Simulation summary

When N2H4* → NH2NH* + H* on Ru(10-15) precovered with 5.9 C2H5/nm² (surface cell area 1.35 nm²) is calculated with RPBE//rev-vdW-DF2 (remark: the layer has a lower arrangement that the search missed; the barrier may be too high, as the path starts above the reactants' lowest state; the search may have missed a lower arrangement of the layer), the E_TS(covered) − E_TS(clean), both relative to the gas phase is 1.75 eV.

When (CH3)2NNH2* → CH3N(CH2)NH2* + H* on Rh(111) with 2.5 Me-amd per nm² (1.57 nm² cell, Me-amd: N,N'-dimethylacetamidinate) is calculated with RPBE//rev-vdW-DF2 (remark: the clean surface's cell may differ in width), the E_TS(covered) − E_TS(clean), both relative to the gas phase is 1.30 eV.

We ran optB88-vdW//rev-vdW-DF2 on the reaction Mo(CH2CHCH2)Cp(CO)2* + O* → Mo(cyclo[CCHCHCHCH])(CH2CHCH2)(CO)2* + OH* on Mo(110) precovered with 9.1 O per nm² (surface cell area 1.75 nm²) (remark: the same calculation in rev-vdW-DF2 missed its lab check on clean surfaces' barriers; the clean surface's cell may differ in width) and found that its E_TS(covered) − E_TS(clean), both relative to the gas phase is 2.59 eV.

We ran optB88-vdW//rev-vdW-DF2 on the reaction Ir(MeCp)(cod)* → Ir(cyclo[C(CH2)CHCHCHCH])(cod)* + H* on Ir(211) precovered with 5.5 H per nm² (1.82 nm² cell, cod: 1,5-cyclooctadiene) (remark: the same calculation in rev-vdW-DF2 missed its lab check on clean surfaces' barriers; the barrier may be far too high, as the path may not begin at the reactant's lowest pose; it binds differently on the clean surface) and found that its E_TS(covered) − E_TS(clean), both relative to the gas phase is 1.55 eV.